DFT results

HfZr3Pd2 in P4mm / r²SCAN / volume: 19.8 Å³ per atom
Sc5Bi3S in P63/mcm / r²SCAN / elastic tensor component C$_{11}$: 150 GPa / elastic tensor component C$_{12}$: 56.2 GPa / elastic tensor component C$_{13}$: 37.2 GPa / elastic tensor component C$_{33}$: 122 GPa / elastic tensor component C$_{44}$: 36.2 GPa
YHf$_3$Zr$_2$N$_6$ in C2/m / r²SCAN / L* value: 92 / CIELAB a*: -4 / yellowness (b*): 16 / chroma (C*$_{ab}$): 17
CaCuZnAl in R3m / r²SCAN / electronic density of states at the Fermi level N(E$_F$): 0.38 per eV per atom
SrNi$_3$Ir$_2$ in Cmcm / r²SCAN / magnetic moment per atom: 0.34 Bohr magnetons per atom
Ba$_2$ZnAl$_7$ in P-4m2 / r²SCAN / elastic tensor component C$_{11}$: 94.4 GPa / elastic tensor component C$_{12}$: 22.9 GPa / elastic tensor component C$_{13}$: 38.7 GPa / elastic tensor component C$_{33}$: 98.7 GPa / elastic tensor component C$_{44}$: 39.6 GPa / elastic tensor component C$_{66}$: 36.7 GPa
BaSrAg$_2$Te$_2$F$_2$ in P4mm / r²SCAN shifted to the HSE06 gap / static refractive index n(0): 2.45 / ion-clamped dielectric constant: 5.98 / refractive index at 589 nm: 2.67 / optical anisotropy Δn in the long-wavelength limit: 0.035 / Δn at 589 nm: 0.100 / direct absorption onset at α = 1 μm⁻¹: 2.34 eV
Li$_3$Ce$_2$PaSe$_6$ in C2/m / r²SCAN / nearest-neighbour Li–Se distance: 2.83 Å / nearest-neighbour Pa–Se distance: 2.91 Å / nearest-neighbour Ce–Se distance: 2.99 Å